Computed values

- adsorbate-free Ir(111), surface Ir atom (bonded to 9 Ir, and to Ti of the adsorbate; level with the adsorbate-free surface's top heavy atom) beside intact adsorbed TiF4, surface coverage 0.98 nm⁻²: r²SCAN ΔSCF on r²SCAN+rVV10 geometries (remark: its lab check passed, but had no case like this) Fermi-referenced Ir 4f7/2 XPS binding energy calibrated to a single measured peak 60.39 eV, Ir 4f7/2 BE shift from the substrate signal -0.42 eV, Ir 4f7/2 CLS in the initial-state approximation, relative to the substrate peak -0.59 eV, Ir 4f7/2 XPS shift due to final-state effects, measured from the substrate's own peak 0.17 eV